Calculated properties

formula & system & functional & remark & result \\
\hline
amorphous oxide with a metal composition of In:Ga:Zn = 3:1:2 & O atom (bonded to 2 Ga and 2 Zn at 1.89 to 2.01 Å), quenched, defect-free, sample ID 1 & HSE06 on r2SCAN geometries & such values missed their lab check; a learned potential made the glass & oxygen-17 quadrupolar coupling C_Q 2.38 MHz \\
gaseous RuFCl3 & name: trichlorofluororuthenium & ωB97M-V//ωB97X-D3(BJ) & not checked against measurements; a ground state's spin is unsure & ionisation energy (vertical) 10.19 eV; adiabatic ionisation potential (AIP) 10.09 eV; electron affinity (vertical) 3.00 eV; AEA 4.41 eV \\